DFT results

compound, space group, case, functional, result
Rh2CaSi2, "I4/mmm, no. 139", "Al dopant on a Si site, on 1 of 10 sublattice sites", r2SCAN meta-GGA, average DOS within approximately ±0.4 eV of the Fermi level 0.330 states/eV per atom
Na2RbH3, "Immm, no. 71", -, DFT (PBEsol), computed width of the largest electronic gap close to E_F 2.933 eV; computed E_gap (HOMO-LUMO) 2.933 eV